Si dangling bond (backed by two Si and one Ge) with N in place of the Si near the interface of HfO2/SiO2 on Si0.5Ge0.5(001) strained to Si, 0.6 Å into the Si0.5Ge0.5 from interface 1, the upper (001) face of Si0.5Ge0.5 against SiO2
functional: TASK
remark: one site in one model; shallow levels aren't counted
stable charge with the Fermi level at the VBM of Si0.5Ge0.5: 0.00 e
stable charge with the Fermi level at the CBM of Si0.5Ge0.5: -2 e

Ge dangling bond (backed by two Si and one Ge) with B in place of the Ge near the interface of SiO2 on relaxed Si0.5Ge0.5(001), 0.9 Å into the Si0.5Ge0.5 from interface 1
functional: HISS
remark: one site in one model; shallow levels aren't counted
stable charge with the Fermi level at the VBM of Si0.5Ge0.5: 0.00 e
stable charge with the Fermi level at the CBM of Si0.5Ge0.5: -1 e